Crystal	Space group	Functional	Average volume per atom [Å3/atom]
ordered TiIBr0.5Cl0.5	Pmn2_1	r2SCAN+U+rVV10	30.3